{"compound": "amorphous InGaZnO4 cooled from the melt at 3 K/ps", "system": "O atom (bonded to 2 In and 1 Ga; 3.55 Å from the defect) at interstitial H (charge -1; as a hydroxyl; nearest metals Ga at 2.4 Å, Zn at 2.5 Å, Zn at 2.9 Å, Zn at 2.9 Å and Ga at 3.1 Å)", "method": "r²SCAN", "remark": "not checked against measurements; a learned potential made the glass; metals trap two of the electrons, and in HSE06 such forms are almost never as stable as charge +1; without the cell's charged background, about 0.2 eV higher per unit of positive charge; with the core hole its sign may differ", "initial-state ΔBE(O 1s) vs. the O mean in the defect-free film [eV]": -0.48, "defect-induced initial-state shift in the O 1s binding energy of the same atom [eV]": -0.03}
{"compound": "the gas-phase dissociative electron attachment e⁻ + Si(O)HMe → Si(O)H⁻ + CH3", "method": "ωB97M-V//ωB97X-D3(BJ)", "remark": "not checked against measurements", "E_th (thermochemical, 0 K) [eV]": 1.59}
{"compound": "the gas-phase dissociative ionization e⁻ + SnOBr → SnO + Br⁺ + 2 e⁻", "method": "r2SCAN-D4//ωB97X-D3(BJ)", "remark": "not checked against measurements", "E_th (thermochemical, 0 K) [eV]": 13.41}
{"compound": "formation of [Zn(HO2)2(H2O)3] and 2 H2O from [Zn(HO2)(H2O)5]⁺ and HO2⁻ in aqueous solution", "system": "ligand, in any protonation state: peroxide", "method": "ωB97M-V/SMD//B3LYP-D4 with 12 explicit outer waters", "remark": "this method missed its lab check; the method's mean absolute error on like measurements is 1.8 log units", "log10 of the stability constant at 25 °C": 2.0, "standard reaction free energy ΔG° at 25 °C [kJ/mol]": -11.3}
{"compound": "the gas-phase reaction HMe-amd → CH3NC(CH3)NCH2 + H2", "system": "HMe-amd: N,N'-dimethylacetamidine", "method": "r2SCAN-D4//PBE0-D3(BJ)", "remark": "not checked against measurements", "enthalpy change for the reaction at 298 K [kJ/mol]": 140.5}
{"compound": "unsupported (101) nanosheet comprising 8 cationic layers of orthorhombic Pca21-HfO2", "system": "polarization axis c, -1.5% applied biaxial strain, adsorbate-free, faces identified by their as-cleaved polarity", "method": "LDA on r2SCAN+rVV10 geometries", "remark": "not checked against measurements; the film left that phase as it relaxed, and what it became depends on the search", "(E_slab − N·E_bulk)/(2A), with E_bulk at the same strain as the slab [J/m2]": 2.301, "total energy referenced to the zero-strain bulk monoclinic phase (space group P21/c) [meV per cation]": 683.5, "vacuum level of the positively polarized surface relative to the negatively polarized surface [eV]": 0.00}
{"compound": "alpha-As2Te3", "space_group": "C2/m", "system": "interstitial O", "method": "DD-RSH-CAM", "remark": "this charge state isn't settled", "nearest-neighbor O-As distance (charge state 0) [Å]": 1.71, "nearest-neighbor O-As distance (charge state -1) [Å]": 1.67}
{"compound": "gas-phase electron-impact dissociative ionization e + Rh(C2H4)(CO) → Rh(CO)⁺ + C2H4 + 2e", "method": "r2SCAN-D4//ωB97X-D3(BJ)", "remark": "not checked against measurements", "E_th (thermochemical, 0 K) [eV]": 9.56}
{"compound": "zinc-blende Si0.5Ge0.5", "system": "interstitial Fe, an ordered alloy, charge +1, spin 3/2, about C3v symmetry, nucleus: Si with 4 Ge at 2.40 Å, 4.65 Å from the atom with the most spin, mean of 3 alike", "method": "r2SCAN on HSE06 geometries", "remark": "the isotropic part lacks core polarization", "isotropic hyperfine interaction with the ²⁹Si nucleus [MHz]": -3.81, "b(²⁹Si) (A∥ = a + 2b) [MHz]": -0.44}
{"compound": "tetragonal TiSrO3", "space_group": "I4/mcm", "system": "oxygen–strontium divacancy, charge 0, on the O site with 2 Ti at 1.96 Å and 4 Sr at 2.67 to 2.85 Å, atom: O with 2 Ti at 1.91 to 1.96 Å and 3 Sr at 2.74 to 2.81 Å, 2.8 Å from the defect", "method": "HSE06 ΔSCF on r2SCAN geometries", "remark": "such values missed their lab check", "O 1s BE shift referenced to the same crystallographic site in the pristine host [eV]": 0.16, "O 1s core-level binding energy shift relative to the average over O sites in the perfect crystal [eV]": 0.16}
{"compound": "an isolated pair of neutral Al and As atoms", "system": "lowest electronic state found, relative to the separate atoms", "method": "scalar-relativistic r2SCAN", "remark": "not checked against measurements", "two-body interaction energy at 0.2 Å separation [eV]": 8193.4, "two-body interaction energy at 0.25 Å separation [eV]": 5138.2, "two-body interaction energy at 0.3 Å separation [eV]": 3358.9, "two-body interaction energy at 0.35 Å separation [eV]": 2270.8, "two-body interaction energy at 0.4 Å separation [eV]": 1590.6, "two-body interaction energy at 0.45 Å separation [eV]": 1153.8}
{"compound": "gas-phase dissociation ZnMe(SiH3) → Zn(SiH3) + CH3", "method": "r2SCAN-D4//ωB97X-D3(BJ)", "remark": "not checked against measurements", "bond dissociation energy D_0 [eV]": 2.82}
{"compound": "gas-phase ion-pair formation e⁻ + TiCp(OH) → Ti(OH)⁺ + Cp⁻ + e⁻", "method": "CCSD(T)//ωB97X-D3(BJ)", "remark": "not checked against measurements", "E_th (thermochemical, 0 K) [eV]": 9.51}
{"compound": "clean c-TaN(100) with a distorted structure", "system": "surface Ta atom (bonded to 5 N, and to N of the adsorbate; 0.4 Å below the adsorbate-free surface's top heavy atom; one of 2 alike) beside intact adsorbed HfCp(NMe2)3, adsorbed at a surface density of 0.65 × 10¹⁴ per cm²", "method": "r2SCAN ΔSCF on r2SCAN+rVV10 geometries", "remark": "its lab check passed, but had no case like this; the thin slab distorts; the surface is metastable, as it has a lower form; the slab is probably too thin, so it may be 0.4 eV off; a bond of the surface opens", "Ta 4f7/2 binding energy shift relative to the substrate peak [eV]": -0.19, "initial-state contribution to the Ta 4f7/2 core-level shift relative to the substrate peak [eV]": -0.29, "Ta 4f7/2 XPS shift due to final-state effects, measured from the substrate's own peak [eV]": 0.10}
{"compound": "splitting of the silicon–hydrogen bond of Si(GeH3)3–H (a cluster mimicking SiGe) by solvent water", "system": "associative reaction in pure water with 3 more waters included explicitly", "method": "ωB97M-V/SMD//B3LYP-D4", "remark": "this method missed its lab check", "free energy of activation ΔG_act (25 °C, max. rise from reactants or any prior minimum) [kJ/mol]": 144.3, "log10 of the Eyring rate constant per bond (s⁻¹) in pure water at 25 °C": -12.5}
{"compound": "amorphous InZnO_x (In/Zn = 1/3)", "system": "O atom (neighbours Zn at 1.93 Å (which has 4 O), Zn at 2.03 Å (4 O), Zn at 2.11 Å (4 O), In at 2.15 Å (5 O); 2.37 Å from the defect) at an O vacancy holding one H (charge -1; as H on metal; the missing O was bonded to 1 In and 3 Zn; nearest metals Zn at 1.5 Å, Zn at 2.0 Å, Zn at 2.1 Å, In at 2.1 Å and In at 3.5 Å)", "method": "LAK on r2SCAN geometries", "remark": "such values missed their lab check; a learned potential made the glass; it may ionize in a larger cell; metals trap two of the electrons, and in HSE06 such forms are almost never as stable as charge +1; the sign means little, as η is near 1", "C_Q(¹⁷O) [MHz]": 2.72, "η (EFG)": 0.86}
{"compound": "Ti-doped 2H-MoSe2 monolayer (free-standing) with Ti replacing Mo and a neighbouring adsorbed H atom", "method": "dielectric-dependent range-separated hybrid r2SCAN", "lowest-energy charge state for a mid-gap Fermi level [e]": -1, "most positive stable charge state [e]": 1, "minimum stable defect charge q_min [e]": -1}
{"compound": "H-free amorphous silicon oxycarbide with 9 at.% C (Si42C10O64 model)", "system": "one Kr atom, min.-energy site, 1 cell, d(center–nearest atom) = 3.48 Å in pristine glass, min. contact d(Kr···O) = 3.49 Å", "method": "rev-vdW-DF2 on r2SCAN+rVV10 geometries", "remark": "not checked against measurements; the glass is a bond-switching model", "incorporation energy E_inc (free-gas reference, negative means bound) [eV]": -0.35}
{"compound": "amorphous multicomponent oxide with In, Ga and Zn cations in a mole ratio of 1:1:4", "system": "O atom (bonded to 1 Ga and 3 Zn; 3.85 Å from the defect) at interstitial H (charge +1; as a hydroxyl; nearest metals Zn at 2.5 Å, Zn at 2.5 Å, Zn at 2.6 Å, Zn at 2.7 Å and Ga at 3.2 Å)", "method": "LAK on r2SCAN geometries", "remark": "such values missed their lab check; a learned potential made the glass", "C_Q(¹⁷O) [MHz]": 2.36}
{"compound": "interstitially incorporated Al in amorphous LaAlO3", "system": "total charge +1, sample mean over the set of cells", "method": "r²SCAN", "remark": "a learned potential made the glass; a saddle is unconfirmed", "Bader charge of aluminum (Al) at the saddle point of the diffusion hop [e]": 1.21, "total magnetization at the diffusion saddle point [μB]": 0, "nearest-neighbour distance of Al at the migration saddle point [Å]": 1.77, "host strain energy at the saddle point of the hop [eV]": 4.53}
{"compound": "unsupported (100) nanosheet comprising 6 cationic layers of m-ZrO2 (P21/c)", "system": "with 2 adsorbed NH3 per face in a 28 Å² surface unit cell", "method": "HSE06 on r2SCAN+rVV10 geometries", "remark": "not checked against measurements", "surface energy σ (mean of both faces, relative to the crystal and free NH3 at 0 K) [J/m2]": 0.57, "energy with respect to the bulk monoclinic (P21/c) phase and isolated NH3 at 0 K [meV per cation]": 164.6, "ΔE_ads per NH3 vs. the bare slab (exothermic if negative) [eV]": -0.910}
{"compound": "zinc-blende GaP", "space_group": "F-43m", "system": "vacancy of Ga next to a vacancy of P, charge +2, spin 1, about Cs symmetry, nucleus: P with 3 Ga at 2.35 to 2.36 Å, 3.67 Å from the atom with the most spin, mean of 2 alike", "method": "DD-PBE0 on HSE06 geometries", "remark": "the isotropic part lacks core polarization", "isotropic ³¹P hyperfine coupling constant [MHz]": 217, "anisotropic part of the ³¹P hyperfine tensor, (A∥ − a_iso)/2 [MHz]": 63.7}
{"compound": "isolated boron adatom on an unsupported 2H-WS2 monolayer", "method": "r2SCAN+rVV10 + SOC", "remark": "the same atoms are lower as another defect; such values missed their lab check", "trap level E_t − E_v (+/0) [eV]": 0.84, "trap depth E_c − E_t (+/0) [eV]": 0.87, "ε(+1/0) vs. vacuum [eV]": -4.88, "trap level E_t − E_v (0/-) [eV]": 1.67, "trap depth E_c − E_t (0/-) [eV]": 0.04, "ε(0/-1) vs. vacuum [eV]": -4.05}
{"compound": "amorphous multicomponent oxide with In, Ga and Zn cations in a mole ratio of 1:1:2", "system": "O vacancy holding two H (charge +2)", "method": "r²SCAN", "remark": "not checked against measurements; a learned potential made the glass; without the cell's charged background, about 0.2 eV higher per unit of positive charge; with the core hole its sign may differ; some sites include a lasting rearrangement of the glass", "initial-state O 1s core-level shift (CLS) in binding energy versus the same atoms in the pristine host, averaged first over non-OH O within a 4 Å radius of the defect and then over 5 defect sites [eV]": 0.16, "O 1s core-level shift ΔE_B in the initial-state approximation, averaged over O within 4 Å of the defect excluding hydroxyl groups and referenced to those atoms without the defect (lowest value among 5 sites) [eV]": 0.02, "initial-state O 1s binding energy shift (averaged over non-hydroxyl O within 4 Å of the defect, relative to the same atoms in the defect-free structure, maximum of 5 sites) [eV]": 0.22}
{"compound": "amorphous GaZnO_x (Ga/Zn = 1/2)", "system": "hydroxyl's O at interstitial H (charge -1; with two electrons trapped on metals)", "method": "HSE06 ΔSCF on r2SCAN geometries", "remark": "a learned potential made the glass; some sites may ionize in a larger cell; some sites include a lasting rearrangement of the glass; most sites are probably less stable than at charge +1", "site-to-site variation (1σ) in the O 1s core-level shift across 8 sites [eV]": 0.62}
{"compound": "elementary step CH3CHCHC* + * → CH2CHCHC* + H* on CoSi2(111) with Si termination", "method": "rev-vdW-DF2", "remark": "not checked against measurements", "Δ_rE for separately adsorbed species [eV]": 0.33}
{"compound": "amorphous InGaO_x (In/Ga = 1/2)", "system": "O atom (bonded to 2 In and 1 Ga; 3.94 Å from the defect) at interstitial H (charge -1; as H on metal; nearest metals In at 1.8 Å, Ga at 2.1 Å, Ga at 3.1 Å, Ga at 3.4 Å and Ga at 3.7 Å)", "method": "r²SCAN", "remark": "such values missed their lab check; a learned potential made the glass; usually not the lowest form at this charge", "C_Q(¹⁷O) [MHz]": 5.63, "η (EFG)": 0.18}
{"compound": "the gas-phase dissociative ionization e⁻ + n-C5H12 → nPr⁺ (rearranged) + C2H5 + 2 e⁻", "system": "parent molecule: pentane", "method": "B2GP-PLYP-D3(BJ)//ωB97X-D3(BJ)", "remark": "this method's mean absolute error is over its lab check's limit", "E_th (thermochemical, 0 K) [eV]": 10.79}
{"compound": "bimolecular step Ti(N(CH3)2)2Cl2(ad) + Al(CH3)2(ad) → Ti(N(CH3)2)2Cl(ad) + Al(CH3)2Cl(ad) on the Al-terminated γ-TiAl(110) slab", "method": "r2SCAN+rVV10//rev-vdW-DF2", "remark": "the same calculation in rev-vdW-DF2 missed its lab check; the slab's lower magnetic state isn't used", "activation energy relative to the separately adsorbed reactants [eV]": 0.47}
{"compound": "H2_ads + F_ads -> HF_ads + H_ads on RuAl(100) (Al-terminated)", "method": "harmonic transition-state theory on rev-vdW-DF2", "remark": "this method missed its lab check on barriers", "200 °C forward rate constant per site at unit coverages, log10(k/s⁻¹)": -6.1, "300 °C forward rate constant per site at unit coverages, log10(k/s⁻¹)": -3.1, "400 °C forward rate constant per site at unit coverages, log10(k/s⁻¹)": -1.2}
{"compound": "clean α-Al2O3(0001) surface with an adsorbed Cu_6 cluster", "system": "unreacted with the surface", "method": "rev-vdW-DF2", "remark": "the same calculation in r2SCAN+rVV10 missed its lab check; the flat form isn't level", "energy of the heaped or upright form less the flat-lying form [eV]": 0.45}
{"compound": "CH3CH2OH* dissociation to CH3CH2O* + H* at the (111) surface of nickel", "method": "optB88-vdW//rev-vdW-DF2", "remark": "not checked against measurements", "Δ_rE for separately adsorbed species [eV]": -0.61}